Computed values

cadmium zinc beryllium sulfide (Cd$_{4}$ZnBe$_{3}$S$_{8}$) in Pc, #7, (230) surface plane
functional: r2SCAN+rVV10
surface energy per unit area: 0.63 J m⁻²